Simulation summary

Li(110) [Im-3m] on top of LiPb(01-12) [R-3m]
functional: r²SCAN+rVV10
ideal work of separation: 1.31 J/m²
shortest nearest-neighbor distance across the interface: 2.86 Å
ΔΦ (Li relative to LiPb): -0.585 eV

W(110) [Pm-3n] on top of Ca3SnO(110) [Pm-3m]
functional: r²SCAN+rVV10
remark: this method failed a lab check: work of separation
ideal work of separation: 2.36 J/m²